Calculated properties

ordered Sb₂Se₂.₅S₀.₅ [R3m, no. 160]
functional: r2SCAN+rVV10
shear modulus: 22 GPa
tensile modulus: 55 GPa

TaBP₂O₉ [P2/c, no. 13], temperature: 300
functional: Boltzmann equation in r2SCAN
κl,avg (300 K, phonon BTE, r2SCAN): 14.36 W m-1 K-1
lattice thermal conductivity along the least conductive direction at 300 K (r2SCAN): 8.71 W m-1 K-1
ratio of the largest to the smallest principal lattice thermal conductivity at 300 K calculated with r2SCAN: 2.5
average frequency-normalised phonon broadening at 300 K at the r2SCAN level: 0.8 %
coherence fraction κC/(κP + κC) at 300 K from r2SCAN BTE calculations: 2.39 %